DFT results

crystal; space group; functional; remark; ΔE_mix vs. P4/mbm TaMo2B2 and P4/mbm TaMo2C2 [meV/atom]
Ta2Mo4B3C; Amm2; rev-vdW-DF2; doubtful: it includes the strain energy of another functional's geometry; 43.57